DFT results

We ran HSE06 on r2SCAN geometries on an O atom (bonded to 3 In and 1 Zn; 3.67 Å from the defect) at interstitial H (charge -1; as H on metal; nearest metals Zn at 1.7 Å, In at 1.9 Å, Zn at 2.9 Å, In at 2.9 Å and In at 3.4 Å) in a-InGaZnO4 (low density, 5.53 g/cc) (remark: such values missed their lab check; a learned potential made the glass; usually not the lowest form at this charge) and found that its C_Q(¹⁷O) is -2.18 MHz.